{"formula": "La3 S6 Sb1", "sg": "Cmc2₁, #36", "case": "n-type carriers", "xc": "HSE06+SOC", "max. power factor/τ (T = 300 K) [×10¹⁰ W/(m K² s)]": 8.4, "max. power factor/τ (T = 600 K) [×10¹⁰ W/(m K² s)]": 15, "max. power factor/τ (T = 900 K) [×10¹⁰ W/(m K² s)]": 19}
{"formula": "SrGa2Te4", "sg": "I422", "xc": "r2SCAN and r2SCAN+rVV10", "remark": "signs depend on the cell's orientation", "Pockels tensor component r41 (electronic part) [pm/V]": 0.00}
{"formula": "Cl3 Cu1 Rb2", "sg": "Pnma, #62", "case": "holes in the valence band", "xc": "r2SCAN+SOC", "remark": "The holes are so heavy that they may hop rather than move in bands, which the calculation assumes", "Seebeck coefficient at 600 K and a carrier concentration of 1e+18 cm⁻³ [μV K⁻¹]": 813, "Seebeck coefficient at 600 K and a carrier concentration of 1e+19 cm⁻³ [μV K⁻¹]": 614, "Seebeck coefficient at 600 K and a carrier concentration of 1e+20 cm⁻³ [μV K⁻¹]": 416, "Seebeck coefficient at 600 K and a carrier concentration of 1e+21 cm⁻³ [μV K⁻¹]": 218}
{"formula": "O3 Sc1 Y1", "sg": "P6₃/mmc, #194", "xc": "r2SCAN", "frequency of the strongest IR mode [1/cm]": 313, "maximum IR mode intensity [km/mol]": 2041, "combined IR intensity of all vibrational modes [km/mol]": 4888, "ω_LO,max [1/cm]": 696}